When gaseous Sb(NMe2)3 (name: tris(dimethylamido)antimony) is calculated with binary-encounter-Bethe (BEB) theory on G0W0 levels//ωB97X-D3(BJ) (remark: this method missed its lab check), the maximum of the total ionization cross section σ$_{ion}$(E) for electron collisions is 31.3 Å².
When gaseous Si(vinyl)Cl (name: chloro(vinyl)silicon) is calculated with binary-encounter-Bethe (BEB) theory on Hartree-Fock orbitals with an ωB97M-V threshold (remark: this method missed its lab check), the maximum of the total ionization cross section σ$_{ion}$(E) for electron collisions is 11.3 Å².
We ran binary-encounter-Bethe (BEB) theory on G0W0 levels//ωB97X-D3(BJ) on gaseous RhS2 (name: rhodium disulfide) (remark: not checked against measurements; a ground state's spin is unsure; a species has a lower, rearranged form) and found that its maximum of the total ionization cross section σ$_{ion}$(E) for electron collisions is 14.0 Å² and its position of the maximum in the electron ionisation cross-section is 66 eV.
When gaseous CoOF2 (name: difluorooxocobalt) is calculated with binary-encounter-Bethe (BEB) theory on G0W0 levels//ωB97X-D3(BJ) (remark: not checked against measurements), the maximum of the total ionization cross section σ$_{ion}$(E) for electron collisions is 7.01 Å² and the position of the maximum in the electron ionisation cross-section is 122 eV.
When gaseous B(OEt)2 (name: diethoxoboron) is calculated with binary-encounter-Bethe (BEB) theory on Hartree-Fock orbitals with an ωB97M-V threshold (remark: this method missed its lab check), the maximum of the total ionization cross section σ$_{ion}$(E) for electron collisions is 14.9 Å².
When gaseous AlCl(NMe3) (name: chloro(trimethylamine)aluminium) is calculated with binary-encounter-Bethe (BEB) theory on Hartree-Fock orbitals with an ωB97M-V threshold (remark: this method missed its lab check), the maximum of the total ionization cross section σ$_{ion}$(E) for electron collisions is 16.9 Å².
When gaseous Mo(EtCp)(CO)(NO) (name: carbonyl(ethylcyclopentadienyl)(nitrosyl)molybdenum) is calculated with binary-encounter-Bethe (BEB) theory on G0W0 levels//ωB97X-D3(BJ) (remark: not checked against measurements), the maximum of the total ionization cross section σ$_{ion}$(E) for electron collisions is 30.4 Å² and the position of the maximum in the electron ionisation cross-section is 76 eV.
We ran binary-encounter-Bethe (BEB) theory on Hartree-Fock orbitals with an ωB97M-V threshold on gaseous SiH2(NiPr2) (name: (diisopropylamido)dihydridosilicon) (remark: this method missed its lab check) and found that its maximum of the total ionization cross section σ$_{ion}$(E) for electron collisions is 21.7 Å².
We ran binary-encounter-Bethe (BEB) theory on Hartree-Fock orbitals with an ωB97M-V threshold on gaseous GeMe3(dmp) (name: (3-dimethylaminopropyl)trimethylgermane) (remark: this method missed its lab check) and found that its maximum of the total ionization cross section σ$_{ion}$(E) for electron collisions is 27.8 Å².
We ran binary-encounter-Bethe (BEB) theory on G0W0 levels//ωB97X-D3(BJ) on gaseous C6H5F (name: fluorobenzene) (remark: this method missed its lab check) and found that its maximum of the total ionization cross section σ$_{ion}$(E) for electron collisions is 14.2 Å².
We ran binary-encounter-Bethe (BEB) theory on G0W0 levels//ωB97X-D3(BJ) on gaseous Pt(CO)2 (name: dicarbonylplatinum) (remark: not checked against measurements) and found that its maximum of the total ionization cross section σ$_{ion}$(E) for electron collisions is 13.3 Å² and its position of the maximum in the electron ionisation cross-section is 80 eV.
We ran binary-encounter-Bethe (BEB) theory on Hartree-Fock orbitals with an ωB97M-V threshold on gaseous AlMeBr2 (name: dibromo(methyl)aluminium) (remark: this method missed its lab check) and found that its maximum of the total ionization cross section σ$_{ion}$(E) for electron collisions is 13.4 Å².
We ran binary-encounter-Bethe (BEB) theory on G0W0 levels//ωB97X-D3(BJ) on gaseous TaFCl4 (name: tetrachlorofluorotantalum) (remark: not checked against measurements) and found that its maximum of the total ionization cross section σ$_{ion}$(E) for electron collisions is 18.1 Å² and its position of the maximum in the electron ionisation cross-section is 75 eV.
When gaseous RhCp(CO)(PH3) (name: carbonyl(cyclopentadienyl)(phosphine)rhodium) is calculated with binary-encounter-Bethe (BEB) theory on G0W0 levels//ωB97X-D3(BJ) (remark: not checked against measurements), the maximum of the total ionization cross section σ$_{ion}$(E) for electron collisions is 27.5 Å² and the position of the maximum in the electron ionisation cross-section is 72 eV.
When gaseous InMe3(CO) (name: carbonyltrimethylindium) is calculated with binary-encounter-Bethe (BEB) theory on G0W0 levels//ωB97X-D3(BJ) (remark: this method missed its lab check), the maximum of the total ionization cross section σ$_{ion}$(E) for electron collisions is 17.6 Å².
We ran binary-encounter-Bethe (BEB) theory on G0W0 levels//ωB97X-D3(BJ) on gaseous FCO (name: fluoroformyl radical) (remark: this method missed its lab check) and found that its maximum of the total ionization cross section σ$_{ion}$(E) for electron collisions is 4.08 Å².
We ran binary-encounter-Bethe (BEB) theory on Hartree-Fock orbitals with an ωB97M-V threshold on gaseous Se(NMe2)(OH) (name: (dimethylamido)(hydroxo)selenium) (remark: this method missed its lab check) and found that its maximum of the total ionization cross section σ$_{ion}$(E) for electron collisions is 13.0 Å².
We ran binary-encounter-Bethe (BEB) theory on Hartree-Fock orbitals with an ωB97M-V threshold on gaseous BOF (name: fluorooxoboron) (remark: this method missed its lab check) and found that its maximum of the total ionization cross section σ$_{ion}$(E) for electron collisions is 3.76 Å².
We ran binary-encounter-Bethe (BEB) theory on G0W0 levels//ωB97X-D3(BJ) on gaseous Ga(acac) (name: (acetylacetonato)gallium) (remark: this method missed its lab check) and found that its maximum of the total ionization cross section σ$_{ion}$(E) for electron collisions is 18.9 Å².
We ran binary-encounter-Bethe (BEB) theory on Hartree-Fock orbitals with an ωB97M-V threshold on gaseous H2Se (name: hydrogen selenide) (remark: this method missed its lab check) and found that its maximum of the total ionization cross section σ$_{ion}$(E) for electron collisions is 5.14 Å².
We ran binary-encounter-Bethe (BEB) theory on G0W0 levels//ωB97X-D3(BJ) on gaseous TiCl3(OiPr) (name: trichloro(isopropoxo)titanium) (remark: not checked against measurements) and found that its maximum of the total ionization cross section σ$_{ion}$(E) for electron collisions is 23.5 Å² and its position of the maximum in the electron ionisation cross-section is 74 eV.
When gaseous Mg(SMe)2 (name: bis(methanethiolato)magnesium) is calculated with binary-encounter-Bethe (BEB) theory on Hartree-Fock orbitals with an ωB97M-V threshold (remark: this method missed its lab check), the maximum of the total ionization cross section σ$_{ion}$(E) for electron collisions is 16.8 Å².
When gaseous SiCl3(OSiH3) (name: trichloro(siloxy)silane) is calculated with binary-encounter-Bethe (BEB) theory on G0W0 levels//ωB97X-D3(BJ) (remark: this method missed its lab check), the maximum of the total ionization cross section σ$_{ion}$(E) for electron collisions is 17.8 Å².
We ran binary-encounter-Bethe (BEB) theory on G0W0 levels//ωB97X-D3(BJ) on gaseous Al(NMe2) (name: (dimethylamido)aluminium) (remark: this method missed its lab check) and found that its maximum of the total ionization cross section σ$_{ion}$(E) for electron collisions is 12.3 Å².